Simulation summary

Formula, Case, Functional, Remark, Result
Al(CH3)2Cl adsorbed on Al-terminated Ni2Al3(10-11), -, rev-vdW-DF2, this method missed its lab check, "ΔE_ads (negative for stable adsorption) -1.71 eV; ΔE_form (ref. Al(s), CH₄(g), HCl(g), H₂(g)) -1.56 eV"
monoclinic Ga₂O₃, "Zn-on-Ga substitution paired with a Fe-on-Ga substitution (Zn_Ga–Fe_Ga), charge +2, spin 3, on the Ga site with 4 O at a mean 1.84 Å and the Ga site with 6 O at a mean 2.00 Å, about C1 symmetry, nucleus: O with 2 Ga at 1.90 to 2.03 Å and 1 Zn at 1.98 Å, 3.63 Å from the atom with the most spin", r²SCAN on HSE06 geometries, the ground state is unsure; in a test radical the isotropic part was over 25% off the all-electron value, isotropic ¹⁷O HFCC -16.9 MHz; anisotropic ¹⁷O hyperfine coupling constant b (A∥ = a + 2b) -15.7 MHz
the reaction RuCp2* → Ru(Cp)* + (Cp)* on Ru(10-15) precovered with 8.9 O per nm², 1.69 nm² cell, harmonic transition-state theory on RPBE//rev-vdW-DF2, "the layer rearranges into a higher form than its reference, and a lower one may exist; an adsorbate's ring lies on the surface, and has nearly left its metal; the layer has a lower arrangement that the search missed; the search may have missed a lower arrangement of the layer; may be too fast, as any rise to the separated fragments isn't counted; the reactant is unbound in this method, so this means little", log₁₀ of the forward rate constant kf (s⁻¹) at 200 °C 9.6; log₁₀ of the forward rate constant kf (s⁻¹) at 300 °C 10.4; log₁₀ of the forward rate constant kf (s⁻¹) at 400 °C 10.9
"GaN(10-10), with one NH2 on each top Ga and one H on each top N, after adsorbing 1.0 HF per nm²", 0.99 nm² cell, r²SCAN+rVV10, from a provisional projection, mean H-N ICOHP for added H bonded to 1 N -9.10 eV; average H–N ICOBI of added H atoms coordinated to 1 N 0.85